{"compound": "potassium hexafluorouranate(IV)", "space_group": "P-62m", "system": "(10-10) surface plane, slab thickness = 22.7 Å", "method": "GGA-PBEsol", "remark": "doubtful: the gap is so narrow that the bands may be crossed or inverted", "computed E_gap [eV]": 0.06}